Relaxed structures from a DFT study of MoCl4 adsorbed on Mo(110) precovered with 14.3 Al per nm²

They can include metastable forms and reference structures, such as a clean host or a free molecule. Learned potentials proposed many of the starting structures, and made any amorphous part.

A slab (Al16Cl4Mo65, net moment 0.7 μB), relaxed in rev-vdW-DF2 with the first 32 atoms held:
85
Lattice="10.9074 0 0 -3.6358 10.2836 0 0 0 25" pbc="T T F"
Mo 0 0 6
Mo 2.727 0 6
Mo 5.454 0 6
Mo 8.181 0 6
Mo -0.909 2.571 6
Mo 1.818 2.571 6
Mo 4.545 2.571 6
Mo 7.272 2.571 6
Mo -1.818 5.142 6
Mo 0.909 5.142 6
Mo 3.636 5.142 6
Mo 6.363 5.142 6
Mo -2.727 7.713 6
Mo 0 7.713 6
Mo 2.727 7.713 6
Mo 5.454 7.713 6
Mo 0.909 1.285 8.226
Mo 3.636 1.285 8.226
Mo 6.363 1.285 8.226
Mo 9.089 1.285 8.226
Mo 0 3.856 8.226
Mo 2.727 3.856 8.226
Mo 5.454 3.856 8.226
Mo 8.181 3.856 8.226
Mo -0.909 6.427 8.226
Mo 1.818 6.427 8.226
Mo 4.545 6.427 8.226
Mo 7.272 6.427 8.226
Mo -1.818 8.998 8.226
Mo 0.909 8.998 8.226
Mo 3.636 8.998 8.226
Mo 6.363 8.998 8.226
Mo 5.436 0.015 10.449
Mo 8.157 0.016 10.425
Mo 10.902 0.006 10.434
Mo -0.902 2.58 10.448
Mo 7.251 2.583 10.449
Mo -2.723 7.71 10.44
Mo 2.721 7.703 10.448
Mo 5.446 7.716 10.434
Mo 2.72 0.002 10.452
Mo 1.82 2.568 10.482
Mo 4.545 2.571 10.471
Mo -1.801 5.141 10.461
Mo 0.912 5.14 10.489
Mo 3.639 5.141 10.482
Mo 6.358 5.148 10.452
Mo 0.006 7.697 10.461
Mo 9.054 1.298 12.602
Mo 8.187 3.878 12.613
Mo 7.291 6.454 12.63
Mo -1.837 8.971 12.63
Mo 0.89 8.985 12.613
Mo 3.612 9.027 12.602
Mo 6.336 9.017 12.611
Mo 0.882 1.26 12.682
Mo 3.616 1.27 12.739
Mo 6.33 1.308 12.687
Mo 2.752 3.839 12.665
Mo 5.461 3.881 12.739
Mo -0.877 6.405 12.709
Mo 4.559 6.461 12.682
Mo 0.033 3.831 12.756
Mo 1.853 6.405 12.756
Al 7.546 2.401 14.803
Al 6.828 4.993 14.848
Al -0.613 9.895 14.848
Al 2.069 10.082 14.803
Al 4.816 10.092 14.819
Al -0.696 2.137 14.872
Al 2.033 2.204 14.89
Al 4.669 2.483 14.94
Al -1.464 4.731 14.892
Al 4.053 5.061 14.89
Al -2.24 7.369 14.928
Al 0.505 7.516 14.893
Al 5.926 7.555 14.857
Al 3.207 7.657 14.872
Al -3.329 9.891 14.857
Al 1.373 4.813 14.955
Mo 3.014 3.653 16.844
Cl 5.012 2.242 17.246
Cl 1.01 5.07 17.235
Cl 1.692 1.711 17.394
Cl 4.403 5.547 17.394

A slab (Al16Cl4Mo65, net moment 0.7 μB), relaxed in rev-vdW-DF2 with the first 32 atoms held:
85
Lattice="10.9074 0 0 -3.6358 10.2836 0 0 0 25" pbc="T T F"
Mo 0 0 6
Mo 2.727 0 6
Mo 5.454 0 6
Mo 8.181 0 6
Mo -0.909 2.571 6
Mo 1.818 2.571 6
Mo 4.545 2.571 6
Mo 7.272 2.571 6
Mo -1.818 5.142 6
Mo 0.909 5.142 6
Mo 3.636 5.142 6
Mo 6.363 5.142 6
Mo -2.727 7.713 6
Mo 0 7.713 6
Mo 2.727 7.713 6
Mo 5.454 7.713 6
Mo 0.909 1.285 8.226
Mo 3.636 1.285 8.226
Mo 6.363 1.285 8.226
Mo 9.089 1.285 8.226
Mo 0 3.856 8.226
Mo 2.727 3.856 8.226
Mo 5.454 3.856 8.226
Mo 8.181 3.856 8.226
Mo -0.909 6.427 8.226
Mo 1.818 6.427 8.226
Mo 4.545 6.427 8.226
Mo 7.272 6.427 8.226
Mo -1.818 8.998 8.226
Mo 0.909 8.998 8.226
Mo 3.636 8.998 8.226
Mo 6.363 8.998 8.226
Mo 1.812 2.562 10.448
Mo 4.537 2.574 10.433
Mo 7.276 2.568 10.44
Mo 6.357 5.149 10.433
Mo 0.891 5.157 10.448
Mo 3.612 5.158 10.424
Mo 2.706 7.725 10.448
Mo 5.461 7.722 10.448
Mo 5.449 0.006 10.451
Mo 8.197 -0.001 10.461
Mo -0.902 2.555 10.461
Mo 9.082 5.144 10.452
Mo -2.725 7.71 10.483
Mo 0 7.713 10.47
Mo -3.633 10.282 10.488
Mo -0.906 10.282 10.482
Mo 6.383 1.313 12.629
Mo -0.018 3.841 12.613
Mo 8.161 3.829 12.629
Mo 2.704 3.885 12.601
Mo 5.427 3.876 12.608
Mo 4.51 6.441 12.601
Mo 3.644 9.021 12.612
Mo 3.651 1.319 12.683
Mo 9.121 1.264 12.708
Mo -0.929 6.41 12.74
Mo 1.786 6.45 12.687
Mo 7.245 6.403 12.684
Mo -1.792 8.979 12.665
Mo 0.918 9.023 12.738
Mo 0.945 1.261 12.756
Mo 6.396 8.973 12.756
Al -1.524 4.746 14.849
Al 1.158 4.94 14.802
Al 3.904 4.953 14.817
Al 3.002 7.545 14.802
Al 2.282 10.136 14.846
Al 7.759 2.226 14.929
Al -0.401 2.37 14.893
Al 5.018 2.417 14.855
Al 2.301 2.516 14.872
Al 6.667 4.748 14.856
Al -2.509 7.342 14.893
Al 5.668 7.279 14.871
Al 0.125 7.627 14.934
Al 4.9 9.874 14.892
Al -0.491 10.203 14.891
Al -3.17 9.952 14.956
Mo -1.525 8.789 16.842
Cl 0.474 7.38 17.239
Cl -3.527 10.202 17.242
Cl 3.508 0.4 17.386
Cl 8.071 6.835 17.384

A slab (Al16Cl4Mo65, net moment 0.7 μB), relaxed in rev-vdW-DF2 with the first 32 atoms held:
85
Lattice="10.9074 0 0 -3.6358 10.2836 0 0 0 25" pbc="T T F"
Mo 0 0 6
Mo 2.727 0 6
Mo 5.454 0 6
Mo 8.181 0 6
Mo -0.909 2.571 6
Mo 1.818 2.571 6
Mo 4.545 2.571 6
Mo 7.272 2.571 6
Mo -1.818 5.142 6
Mo 0.909 5.142 6
Mo 3.636 5.142 6
Mo 6.363 5.142 6
Mo -2.727 7.713 6
Mo 0 7.713 6
Mo 2.727 7.713 6
Mo 5.454 7.713 6
Mo 0.909 1.285 8.226
Mo 3.636 1.285 8.226
Mo 6.363 1.285 8.226
Mo 9.089 1.285 8.226
Mo 0 3.856 8.226
Mo 2.727 3.856 8.226
Mo 5.454 3.856 8.226
Mo 8.181 3.856 8.226
Mo -0.909 6.427 8.226
Mo 1.818 6.427 8.226
Mo 4.545 6.427 8.226
Mo 7.272 6.427 8.226
Mo -1.818 8.998 8.226
Mo 0.909 8.998 8.226
Mo 3.636 8.998 8.226
Mo 6.363 8.998 8.226
Mo 5.436 0.015 10.449
Mo 8.157 0.017 10.425
Mo 10.902 0.006 10.433
Mo -0.902 2.58 10.448
Mo 7.251 2.583 10.449
Mo -2.723 7.71 10.44
Mo 2.721 7.703 10.448
Mo 5.446 7.716 10.433
Mo 2.72 0.002 10.451
Mo 1.82 2.568 10.482
Mo 4.545 2.571 10.471
Mo -1.801 5.141 10.461
Mo 0.912 5.14 10.489
Mo 3.639 5.141 10.482
Mo 6.358 5.148 10.452
Mo 0.006 7.697 10.461
Mo 9.055 1.298 12.602
Mo 8.187 3.878 12.613
Mo 7.291 6.454 12.63
Mo -1.837 8.971 12.63
Mo 0.891 8.984 12.613
Mo 3.612 9.027 12.602
Mo 6.336 9.017 12.611
Mo 0.882 1.26 12.682
Mo 3.616 1.269 12.739
Mo 6.33 1.308 12.688
Mo 2.753 3.838 12.665
Mo 5.462 3.881 12.738
Mo -0.877 6.405 12.709
Mo 4.559 6.462 12.682
Mo 0.033 3.831 12.756
Mo 1.853 6.404 12.756
Al 7.546 2.401 14.803
Al 6.828 4.993 14.847
Al -0.613 9.893 14.848
Al 2.069 10.081 14.803
Al 4.816 10.092 14.818
Al -0.696 2.136 14.872
Al 2.032 2.201 14.891
Al 4.667 2.484 14.938
Al -1.463 4.731 14.892
Al 4.054 5.063 14.891
Al -2.239 7.369 14.928
Al 0.507 7.515 14.893
Al 5.927 7.555 14.858
Al 3.209 7.657 14.873
Al -3.33 9.891 14.857
Al 1.373 4.812 14.954
Mo 3.014 3.653 16.843
Cl 5.01 2.24 17.243
Cl 1.012 5.071 17.235
Cl 1.692 1.71 17.392
Cl 4.408 5.545 17.393

A slab (Al16Cl4Mo65, net moment 0.7 μB), relaxed in rev-vdW-DF2 with the first 32 atoms held:
85
Lattice="10.9074 0 0 -3.6358 10.2836 0 0 0 25" pbc="T T F"
Mo 0 0 6
Mo 2.727 0 6
Mo 5.454 0 6
Mo 8.181 0 6
Mo -0.909 2.571 6
Mo 1.818 2.571 6
Mo 4.545 2.571 6
Mo 7.272 2.571 6
Mo -1.818 5.142 6
Mo 0.909 5.142 6
Mo 3.636 5.142 6
Mo 6.363 5.142 6
Mo -2.727 7.713 6
Mo 0 7.713 6
Mo 2.727 7.713 6
Mo 5.454 7.713 6
Mo 0.909 1.285 8.226
Mo 3.636 1.285 8.226
Mo 6.363 1.285 8.226
Mo 9.089 1.285 8.226
Mo 0 3.856 8.226
Mo 2.727 3.856 8.226
Mo 5.454 3.856 8.226
Mo 8.181 3.856 8.226
Mo -0.909 6.427 8.226
Mo 1.818 6.427 8.226
Mo 4.545 6.427 8.226
Mo 7.272 6.427 8.226
Mo -1.818 8.998 8.226
Mo 0.909 8.998 8.226
Mo 3.636 8.998 8.226
Mo 6.363 8.998 8.226
Mo 0.007 0.009 10.448
Mo 8.16 0.012 10.449
Mo -1.814 5.139 10.44
Mo 3.63 5.132 10.449
Mo 6.355 5.145 10.434
Mo 2.709 7.728 10.449
Mo 5.43 7.729 10.425
Mo 8.175 7.719 10.433
Mo 5.453 0 10.471
Mo -0.892 2.57 10.461
Mo 1.821 2.569 10.489
Mo 4.548 2.57 10.482
Mo 7.267 2.577 10.452
Mo 0.916 5.126 10.461
Mo -0.007 7.715 10.451
Mo -0.907 10.281 10.482
Mo 9.096 1.308 12.612
Mo 8.2 3.884 12.63
Mo -0.928 6.4 12.629
Mo 1.8 6.412 12.613
Mo 7.245 6.447 12.611
Mo 4.521 6.456 12.602
Mo 6.328 9.011 12.602
Mo 3.661 1.265 12.666
Mo 6.371 1.31 12.738
Mo 0.031 3.834 12.708
Mo 5.468 3.891 12.684
Mo -1.845 8.974 12.68
Mo 0.888 8.98 12.739
Mo 3.603 9.021 12.688
Mo 0.942 1.26 12.754
Mo 2.762 3.832 12.758
Al 7.735 2.423 14.846
Al 0.298 7.317 14.848
Al 2.979 7.51 14.803
Al 5.725 7.521 14.819
Al 4.821 10.115 14.803
Al -0.556 2.162 14.889
Al 4.96 2.49 14.89
Al -1.33 4.8 14.928
Al 1.417 4.939 14.895
Al 6.837 4.986 14.858
Al 4.118 5.088 14.874
Al -2.419 7.323 14.855
Al -3.42 9.852 14.871
Al -0.692 9.906 14.894
Al 1.941 10.198 14.936
Al 2.28 2.232 14.955
Mo 3.925 1.075 16.842
Cl 1.916 2.48 17.238
Cl 2.296 9.96 17.241
Cl 5.306 2.979 17.386
Cl -1.012 9.402 17.396

A slab (Al16Cl4Mo65), relaxed in rev-vdW-DF2 with the first 32 atoms held:
85
Lattice="10.9074 0 0 -3.6358 10.2836 0 0 0 25" pbc="T T F"
Mo 0 0 6
Mo 2.727 0 6
Mo 5.454 0 6
Mo 8.181 0 6
Mo -0.909 2.571 6
Mo 1.818 2.571 6
Mo 4.545 2.571 6
Mo 7.272 2.571 6
Mo -1.818 5.142 6
Mo 0.909 5.142 6
Mo 3.636 5.142 6
Mo 6.363 5.142 6
Mo -2.727 7.713 6
Mo 0 7.713 6
Mo 2.727 7.713 6
Mo 5.454 7.713 6
Mo 0.909 1.285 8.226
Mo 3.636 1.285 8.226
Mo 6.363 1.285 8.226
Mo 9.089 1.285 8.226
Mo 0 3.856 8.226
Mo 2.727 3.856 8.226
Mo 5.454 3.856 8.226
Mo 8.181 3.856 8.226
Mo -0.909 6.427 8.226
Mo 1.818 6.427 8.226
Mo 4.545 6.427 8.226
Mo 7.272 6.427 8.226
Mo -1.818 8.998 8.226
Mo 0.909 8.998 8.226
Mo 3.636 8.998 8.226
Mo 6.363 8.998 8.226
Mo 5.435 0.015 10.449
Mo 8.157 0.017 10.425
Mo 10.902 0.007 10.433
Mo -0.902 2.579 10.448
Mo 7.251 2.583 10.449
Mo -2.723 7.71 10.44
Mo 2.722 7.703 10.448
Mo 5.446 7.716 10.433
Mo 2.72 0.003 10.453
Mo 1.821 2.569 10.483
Mo 4.545 2.57 10.471
Mo -1.802 5.141 10.461
Mo 0.912 5.14 10.488
Mo 3.639 5.14 10.483
Mo 6.358 5.148 10.453
Mo 0.007 7.697 10.461
Mo 9.053 1.299 12.601
Mo 8.19 3.879 12.614
Mo 7.291 6.455 12.629
Mo -1.837 8.971 12.629
Mo 0.891 8.981 12.615
Mo 3.611 9.028 12.601
Mo 6.336 9.018 12.609
Mo 0.881 1.261 12.683
Mo 3.615 1.267 12.741
Mo 6.33 1.309 12.686
Mo 2.754 3.836 12.663
Mo 5.464 3.882 12.74
Mo -0.878 6.405 12.706
Mo 4.56 6.463 12.685
Mo 0.034 3.831 12.754
Mo 1.854 6.402 12.757
Al 7.533 2.408 14.805
Al 2.06 10.092 14.805
Al 4.806 10.1 14.817
Al -0.706 2.144 14.871
Al 2.024 2.193 14.894
Al 4.652 2.495 14.933
Al -1.459 4.738 14.891
Al 6.831 4.999 14.851
Al 4.053 5.071 14.892
Al -2.243 7.372 14.925
Al 0.504 7.505 14.895
Al 5.923 7.562 14.855
Al 3.201 7.666 14.872
Al -3.336 9.896 14.853
Al -0.616 9.885 14.852
Al 1.378 4.804 14.953
Mo 3.012 3.651 16.822
Cl 5.005 2.24 17.231
Cl 1.013 5.069 17.229
Cl 1.689 1.705 17.369
Cl 4.413 5.547 17.357
